First-principles data

According to HSE06 ΔSCF on r²SCAN+rVV10 geometries, a C atom (in C6H17N3Zr; bonded to 3 H and N; one of 5 alike) of the adsorbed product of the step O-Zr(NMe2)3* + H → O-Zr(NMe2)2(NMeCH2)* + H2 (earlier: Zr(NMe2)4 binds at O-H and loses NMe2 as HNMe2) on α-cristobalite SiO2(101) slab with single (Q3) silanols at a coverage of 4.9 nm⁻² (coverage 0.61 per nm²) (remark: its lab check passed, but had no case like this; the product may have lower forms) has a binding energy E_b of the carbon 1s level with respect to the vacuum level of the surface without adsorbates (calibrated to one measured line) of 290.78 eV.
According to RPBE ΔSCF on r²SCAN+rVV10 geometries, a C atom (in C4H10Ga; bonded to 3 H and C; one of 2 alike) of the adsorbed product of the step GaEt3 → GaEt2* + Et* on bare TiN(100) (coverage 0.86 per nm²) (remark: its lab check passed, but had no case like this; the product may have lower forms; the hole is probably overscreened in this small cell; a charge-transfer final state, so the main line may lie higher) has a C 1s binding energy (referenced to the Fermi level, calibrated to one measured line) of 285.55 eV.
At the PBEsol ΔSCF on r²SCAN+rVV10 geometries level, a C atom (bonded to H, 2 C and Zr; one of 5 alike) of intact adsorbed ZrCp(NMe2)3 on adsorbate-free Al(111) (coverage 0.91 per nm²) (remark: its lab check passed, but had no case like this; partly dissociated, with a bond stretched by over 18%) shows a C 1s binding energy (referenced to the Fermi level, calibrated to one measured line) of 285.11 eV.
At the r²SCAN ΔSCF on r²SCAN+rVV10 geometries level, a C atom (bonded to 2 H, C and Al; one of 2 alike) of intact adsorbed AlEt3 on bare GaAs(110) (coverage 0.74 per nm²) (remark: its lab check passed, but had no case like this; partly dissociated, with a bond stretched by over 18%) shows a binding energy E_b of the carbon 1s level with respect to the vacuum level of the surface without adsorbates (calibrated to one measured line) of 288.52 eV.
At the r²SCAN ΔSCF on r²SCAN+rVV10 geometries level, a C atom (in C2H2; bonded to H and C, and to Ge of the surface) of reacted C2H2 (inserted into a surface Ge-Si bond) on Si0.5Ge0.5(100)-(2×1):H with one H per dimer atom (coverage 0.82 per nm²) (remark: one random arrangement of the alloy; other products may be lower; less sure, as electrons probably drifted into a level that the hole pulls down) shows a binding energy E_b of the carbon 1s level with respect to the vacuum level of the surface without adsorbates (calibrated to one measured line) of 288.49 eV.
At the PBEsol ΔSCF on r²SCAN+rVV10 geometries level, a C atom (in C5MoO5; bonded to O, and to 3 Pt of the surface) of reacted Mo(CO)6 (split into C5MoO5 (on Pt) and CO (on Pt)) on bare Pt(111) (coverage 0.94 per nm²) (remark: its lab check passed, but had no case like this; other products may be lower) shows a C 1s binding energy (referenced to the Fermi level, calibrated to one measured line) of 285.91 eV.
At the PBEsol ΔSCF on r²SCAN+rVV10 geometries level, a C atom (in C7H12NOZr; bonded to 3 H and N; one of 2 alike) of the adsorbed product of the step O-Zr(C5H5)(NMe2)2* + H2O → O-Zr(C5H5)(NMe2)(OH)* + HNMe2 (earlier: ZrCp(NMe2)3 binds at O-H and loses NMe2 as HNMe2) on hexagonal La2O3(0001) hydroxylated to 10.0 OH groups/nm² (coverage 0.83 per nm²) (remark: its lab check passed, but had no case like this; one of several forms of this termination; the surface is metastable, as it has a lower form; the product may have lower forms; a little less sure, as it converged slowly) shows a binding energy E_b of the carbon 1s level with respect to the vacuum level of the surface without adsorbates (calibrated to one measured line) of 289.11 eV.
According to PBEsol ΔSCF on r²SCAN+rVV10 geometries, a C atom (bonded to 3 H and C) of intact adsorbed acetic acid on bare Si(111), with adatoms and rest atoms (2×2) (coverage 0.65 per nm²) (remark: the real surface's full reconstruction is left out; at best metastable, as a reacted form is lower; a bond of the surface opens) has a binding energy E_b of the carbon 1s level with respect to the vacuum level of the surface without adsorbates (calibrated to one measured line) of 289.63 eV.
At the RPBE ΔSCF on r²SCAN+rVV10 geometries level, a C atom (in CH3; bonded to 3 H, and to 3 Mo of the surface) of reacted ZnMe2 (split into CH3Zn (on Mo) and CH3 (on Mo)) on adsorbate-free Mo(110) (coverage 0.89 per nm²) (remark: its lab check passed, but had no case like this; other products may be lower) shows a C 1s binding energy (referenced to the Fermi level, calibrated to one measured line) of 284.24 eV.
At the PBEsol ΔSCF on r²SCAN+rVV10 geometries level, a C atom (bonded to 3 H and C) of intact adsorbed acetic acid on adsorbate-free Cu(100) (coverage 0.99 per nm²) (remark: the hole is probably overscreened in this small cell; a charge-transfer final state, so the main line may lie higher) shows a C 1s binding energy (referenced to the Fermi level, calibrated to one measured line) of 286.20 eV.
According to HSE06 ΔSCF on r²SCAN+rVV10 geometries, a C atom (in a molecule with no bond to the surface; bonded to 2 F and 2 C; one of 4 alike) of intact adsorbed octafluorocyclobutane on a-Al2O3 with OH coverage of 7.2 nm⁻² (coverage 0.90 per nm²) (remark: its lab check passed, but had no case like this; one small patch, and a learned potential made the glass; the surface is metastable, as it has a lower form; a bond of the surface opens) has a binding energy E_b of the carbon 1s level with respect to the vacuum level of the surface without adsorbates (calibrated to one measured line) of 296.46 eV.
According to HSE06 ΔSCF on r²SCAN+rVV10 geometries, a C atom (in C3H9Si; bonded to 3 H and Si; C-Si 1.88 Å) of reacted SiMe3Cl (split into C3H9Si (on O) and Cl (on Ti)) on clean rutile TiO2(110) surface (coverage 0.87 per nm²) (remark: its lab check passed, but had no case like this; other products may be lower) has a binding energy E_b of the carbon 1s level with respect to the vacuum level of the surface without adsorbates (calibrated to one measured line) of 289.60 eV.
At the r²SCAN ΔSCF on r²SCAN+rVV10 geometries level, a C atom (bonded to 3 H and C; one of 2 alike) of intact adsorbed acetone on bare monoclinic-phase ZrO2 (-111) substrate (coverage 0.75 per nm²) (remark: its lab check passed, but had no case like this; a bond of the surface opens) shows a binding energy E_b of the carbon 1s level with respect to the vacuum level of the surface without adsorbates (calibrated to one measured line) of 289.44 eV.
According to HSE06 ΔSCF on r²SCAN+rVV10 geometries, a C atom (bonded to O and 2 C, and to N of the surface) of intact adsorbed hexafluoroacetylacetone (enol) on non-crystalline Si2N2O with 1.7 NH2, 3.4 OH and 3.4 NH terminations per nm² (coverage 0.85 per nm²) (remark: its lab check passed, but had no case like this; one small patch, and a learned potential made the glass; the surface is metastable, as it has a lower form; at best metastable, as a reacted form is lower) has a binding energy E_b of the carbon 1s level with respect to the vacuum level of the surface without adsorbates (calibrated to one measured line) of 293.76 eV.
According to PBEsol ΔSCF on r²SCAN+rVV10 geometries, a C atom (bonded to 2 H and 2 C; 2.7 Å above the adsorbate-free surface's top heavy atom) of intact adsorbed BuSH on distorted cubic TaN(100) without adsorbates (coverage 0.65 per nm²) (remark: its lab check passed, but had no case like this; the thin slab distorts; the surface is metastable, as it has a lower form; the slab is probably too thin, so it may be 0.4 eV off; the hole is probably overscreened in this small cell) has a C 1s binding energy (referenced to the Fermi level, calibrated to one measured line) of 285.93 eV.
At the r²SCAN ΔSCF on r²SCAN+rVV10 geometries level, a C atom (bonded to O and Ru, and to 3 W of the surface; one of 2 alike) of intact adsorbed tricarbonyl(1,3-cyclohexadiene)ruthenium on bare W(110) (coverage 0.88 per nm²) (remark: its lab check passed, but had no case like this; partly dissociated, with a bond stretched by over 18%) shows a C 1s binding energy (referenced to the Fermi level, calibrated to one measured line) of 284.66 eV.
According to HSE06 ΔSCF on r²SCAN+rVV10 geometries, a C atom (in a molecule with no bond to the surface; bonded to 3 H and C; one of 3 alike) of intact adsorbed (3-aminopropyl)triethoxysilane on β-Si3N4(0001) surface with 6.0 NH2 and 6.0 NH groups per nm² (coverage 0.67 per nm²) (remark: its lab check passed, but had no case like this) has a binding energy E_b of the carbon 1s level with respect to the vacuum level of the surface without adsorbates (calibrated to one measured line) of 289.51 eV.
According to PBEsol ΔSCF on r²SCAN+rVV10 geometries, a C atom (bonded to H, 2 C and Ru; C-C 1.42 to 1.44 Å, C-Ru 2.20 Å; one of 4 alike) of intact adsorbed Ru(EtCp)2 on bare Ge(100) p(2×2) surface with tilted dimers (coverage 0.78 per nm²) (remark: its lab check passed, but had no case like this; partly dissociated, with a bond stretched by over 18%) has a binding energy E_b of the carbon 1s level with respect to the vacuum level of the surface without adsorbates (calibrated to one measured line) of 289.89 eV.
According to r²SCAN ΔSCF on r²SCAN+rVV10 geometries, a C atom (bonded to 3 H and In; one of 3 alike) of intact adsorbed InMe3 on AlN(10-10), with one NH2 on each top Al and one H on each top N (coverage 1.08 per nm²) (remark: its lab check passed, but had no case like this) has a binding energy E_b of the carbon 1s level with respect to the vacuum level of the surface without adsorbates (calibrated to one measured line) of 287.49 eV.
At the HSE06 ΔSCF on r²SCAN+rVV10 geometries level, a C atom (in C5HF6O2, which has no bond to the surface; bonded to 3 F and C; one of 2 alike) of reacted hexafluoroacetylacetone (enol) (split into C5HF6O2 (with no bond to the surface) and H (on N)) on NH2/NH3-terminated GaN(0001) (3:1, one adsorbate on each top Ga atom) (coverage 0.95 per nm²) (remark: its lab check passed, but had no case like this; the slab has an unscreened polarization field; the slab's own field lowers the top's lines by roughly 0.2 eV against the substrate's; other products may be lower) shows a binding energy E_b of the carbon 1s level with respect to the vacuum level of the surface without adsorbates (calibrated to one measured line) of 296.32 eV.
According to PBEsol ΔSCF on r²SCAN geometries, a C atom (bonded to 6 Ta at 2.18 to 2.24 Å; 3.1 Å from the defect's centre; 2.2 Å into the electrode from the electrode's outer plane) at a C vacancy (4.4 Å into the electrode from the electrode's outer plane) in a stack of TaC–monoclinic HfO2–TaC junction with all three layers (001)-oriented (remark: atoms' shifts narrowly missed their lab check; one small model of the interface; the stack has a lower, rebuilt form) has a C 1s BE (vs. E_F, calibrated to one measured line) of 283.59 eV, a C 1s CLS vs. the average BE in the defect-free electrode interior of 0.25 eV, a ΔE_init(C 1s) relative to the mean binding energy inside the electrode of the defect-free cell of 0.09 eV and a C 1s CLS, final-state part (ref. electrode interior mean, no defect) of 0.16 eV.
According to HSE06 ΔSCF on r²SCAN+rVV10 geometries, a C atom (in CF; bonded to F, and to O and Hf of the surface) of reacted CF2 (split into CF (on Hf and O) and F (on Hf)) on bare monoclinic-phase HfO2 (-111) substrate (coverage 0.76 per nm²) (remark: its lab check passed, but had no case like this; other products may be lower; less sure, as electrons probably drifted into a level that the hole pulls down) has a binding energy E_b of the carbon 1s level with respect to the vacuum level of the surface without adsorbates (calibrated to one measured line) of 294.05 eV.
At the RPBE ΔSCF on r²SCAN+rVV10 geometries level, a C atom (in C16H40N4Ta, which has no bond to the surface; bonded to 2 H, N and C; one of 6 alike) of reacted Ta(NtBu)(NEt2)3 (turned into C16H40N4Ta (with H from the slab, with no bond to the surface)) on ruthenium (0001) bearing a complete H adlayer in the fcc positions (coverage 0.63 per nm²) (remark: its lab check passed, but had no case like this; other products may be lower; the hole is probably overscreened in this small cell; a charge-transfer final state, so the main line may lie higher) shows a C 1s binding energy (referenced to the Fermi level, calibrated to one measured line) of 286.96 eV.
According to PBEsol ΔSCF on r²SCAN+rVV10 geometries, a C atom (in C10H9Co2O4; bonded to C, and to 3 Ir of the surface) of reacted dicobalt hexacarbonyl tert-butylacetylene (split into C10H9Co2O4 (on Ir), 2 × CO (on Ir) and H (on Ir)) on adsorbate-free Ir(111) (coverage 0.63 per nm²) (remark: its lab check passed, but had no case like this; other products may be lower) has a C 1s binding energy (referenced to the Fermi level, calibrated to one measured line) of 284.37 eV.
At the r²SCAN ΔSCF on r²SCAN+rVV10 geometries level, a C atom (bonded to 2 O and C) of intact adsorbed acetic acid on bare zinc-blende ZnS(110) (coverage 0.82 per nm²) (remark: its lab check passed, but had no case like this; less sure, as electrons probably drifted into a level that the hole pulls down) shows a binding energy E_b of the carbon 1s level with respect to the vacuum level of the surface without adsorbates (calibrated to one measured line) of 294.39 eV.
At the r²SCAN ΔSCF on r²SCAN+rVV10 geometries level, a C atom (bonded to H and 2 C, and to Zn of the surface) of intact adsorbed Pt(MeCp)Me3 on amorphous InGaZnO4 with 6.9 OH per nm² (coverage 0.86 per nm²) (remark: its lab check passed, but had no case like this; one small patch, and a learned potential made the glass; the surface is metastable, as it has a lower form; partly dissociated, with a bond stretched by over 18%; a bond of the surface opens) shows a binding energy E_b of the carbon 1s level with respect to the vacuum level of the surface without adsorbates (calibrated to one measured line) of 288.84 eV.
At the HSE06 ΔSCF on r²SCAN+rVV10 geometries level, a C atom (in C2H5O; bonded to 2 H, O and C) of the adsorbed product of the step OH* + EtOH → OEt* + H2O on OH-terminated bixbyite In2O3(111) with a bridging OH density of 3.4 nm⁻² (coverage 0.56 per nm²) (remark: the product may have lower forms) shows a binding energy E_b of the carbon 1s level with respect to the vacuum level of the surface without adsorbates (calibrated to one measured line) of 290.55 eV.
According to PBEsol ΔSCF on r²SCAN+rVV10 geometries, a C atom (bonded to H and 2 C, and to Pd of the surface) of intact adsorbed acetylacetone (enol) on adsorbate-free Pd(111) (coverage 0.95 per nm²) (remark: its lab check passed, but had no case like this) has a C 1s binding energy (referenced to the Fermi level, calibrated to one measured line) of 284.22 eV.
At the r²SCAN ΔSCF on r²SCAN+rVV10 geometries level, a C atom (in C3H9Si; bonded to 3 H and Si, and to Ta of the surface; one of 2 alike) of the adsorbed product of the step SiHMe3 → SiMe3* + H* on adsorbate-free Ta(110) (coverage 0.81 per nm²) (remark: its lab check passed, but had no case like this; the product may have lower forms) shows a C 1s binding energy (referenced to the Fermi level, calibrated to one measured line) of 283.89 eV.
According to PBEsol ΔSCF on r²SCAN+rVV10 geometries, a C atom (in CH3; bonded to 3 H, and to Zn of the surface; one of 2 alike) of the adsorbed product of the step AlMe2* → AlMe* + Me* (earlier: AlMe3 monomer dissociates at its bond to Me) on adsorbate-free wurtzite-type ZnO(10-10) (coverage 0.75 per nm²) (remark: its lab check passed, but had no case like this; the product may have lower forms) has a binding energy E_b of the carbon 1s level with respect to the vacuum level of the surface without adsorbates (calibrated to one measured line) of 287.90 eV.
According to RPBE ΔSCF on r²SCAN+rVV10 geometries, a C atom (bonded to H, 2 C and Ru, and to Ti of the surface) of intact adsorbed RuCp2 on clean (001)-oriented C54 TiSi2 surface (coverage 0.64 per nm²) (remark: its lab check passed, but had no case like this; the thin slab distorts; the surface is metastable, as it has a lower form; partly dissociated, with a bond stretched by over 18%; a bond of the surface opens) has a C 1s binding energy (referenced to the Fermi level, calibrated to one measured line) of 284.41 eV.
At the PBEsol ΔSCF on r²SCAN+rVV10 geometries level, a C atom (bonded to H and 2 C, and to Si of the surface) of intact adsorbed RuCp2 on pristine (010) facet of Pnma NiSi (smallest lattice constant b) (coverage 0.89 per nm²) (remark: its lab check passed, but had no case like this; the thin slab distorts; the surface is metastable, as it has a lower form; partly dissociated, with a bond stretched by over 18%) shows a C 1s binding energy (referenced to the Fermi level, calibrated to one measured line) of 284.40 eV.